Computed values

GGA-PBE gives tetragonal CaMnPb2 intermetallic [I-4m2, tetragonal] ((001) in-plane biaxial strain of +1%) an out-of-plane strain normal to (001) of -1.427 %.
PET-OMAD-S (machine-learned potential) gives TiS [P-6m2] (-2% uniaxial strain along [0001]) an energy difference ΔE with respect to the unstrained lattice of 4.997 meV/atom and a stress along the uniaxial loading direction (positive for tension) of -5.712 GPa.
LDA gives Cd3S2Se [P-3m1] a density of electronic states g(E) within roughly 0.2 eV on either side of the Fermi level of 0.204 states/eV per atom, a polycrystalline shear modulus in the Voigt-Reuss-Hill approximation of 38.50 GPa, an E_VRH of 100.8 GPa, an elastic stiffness constant C11 of 135.7 GPa, an elastic stiffness constant C12 of 60.17 GPa and an elastic stiffness constant C13 of 68.43 GPa.
WC predicts that bcc elemental chromium has a density of electronic states g(E) within roughly 0.2 eV on either side of the Fermi level of 0.683 states/eV per atom and a Fermi-surface average of vF of 5.420 10⁵ m/s.
GGA-PBEsol gives a sheet of HfZrO4 (+1% uniaxial strain in its plane, at right angles to a shortest lattice vector) an in-plane transverse strain of -0.221 %.
GGA-PBE predicts that monoclinic Au2AsPO8 [C2, monoclinic] has a lattice parameter along the a axis of 7.879 Å, a b lattice parameter of 6.258 Å, a unit-cell parameter c of 7.830 Å, a density ρ of 5.457 g/cc, an average nearest-neighbor distance ⟨dNN⟩ of 1.706 Å and a ∠(a, c) of the conventional cell of 98.22 °.
PET-OMat-S (machine-learned potential) gives cubic lead(II) metasilicate [Pm-3m, cubic] ((111) biaxial strain, ε∥ = +1.6%, ε⊥ = 0) an energy difference ΔE with respect to the unstrained lattice of 8.304 meV/atom and an average of the two in-plane principal stresses (tension taken as positive) of 7.654 GPa.
GGA-PBE predicts that tetragonal ordered Ta0.75Nb0.25Ru [I4/mmm, tetragonal] (+3.6% strain applied along the [001] axis) has a V/N of 16.2 Å³/atom.
HSE06@PBE gives monoclinic ordered Mg2Ge0.5Si0.5O4 [C2/m, monoclinic] (in the unit cell of Mg4SnSiO8) a calculated lowest direct bandgap of 4.571 eV.
GW (G₀W₀@PBE) gives trigonal HfSSe [P3m1, trigonal] (+1.5% strain applied along the [1-100] axis) a calculated energy gap of 1.29 eV.
CHGNet 0.3.0+D3(BJ) (machine-learned potential) gives Al4Te2SeS [P3m1] (+1.5% biaxial strain in the (0001) plane) a V/N of 25.7 Å³/atom.
r²SCAN gives a 2D slab of ordered Ta0.5Nb0.5SSe an E_vac − EF of 5.08 eV.